{"formula": "GaSe (gallium selenide)", "case": "2D sheet, both in-plane lattice constants changed by -2%", "xc": "DFT (LDA)", "ionisation energy [eV]": 6.14}
{"formula": "Hf₂TiSnS₈", "case": "2D sheet, both in-plane lattice constants changed by +3.2%", "xc": "DFT (r2SCAN)", "ionisation energy [eV]": 6.85}
{"formula": "Hf₂ZrS₆", "case": "2D sheet, both in-plane lattice constants changed by +2%", "xc": "SCAN", "ionisation energy [eV]": 6.82}
{"formula": "AuHO₂", "case": "2D sheet, +1.5% uniaxial strain along the shortest lattice vector", "xc": "DFT-PBE", "remark": "doubtful", "ionisation energy [eV]": 6.36}
{"formula": "CdBrI", "case": "2D sheet, both in-plane lattice constants changed by -0.8%", "xc": "WC", "remark": "doubtful", "ionisation energy [eV]": 6.34}
{"formula": "BiSbSe₂Te", "case": "2D sheet", "xc": "hybrid DFT (HSE06)", "ionisation energy [eV]": 6.07}
{"formula": "ordered Mo₀.₂₅W₀.₇₅Se₂", "case": "2D sheet, same cell size and shape as MoW₃S₈", "xc": "DFT-PBEsol", "ionisation energy [eV]": 5.06}
{"formula": "ordered WS₁.₅Se₀.₅", "case": "2D sheet, both in-plane lattice constants changed by +1.5%", "xc": "DFT-PBEsol", "remark": "doubtful", "ionisation energy [eV]": 5.41}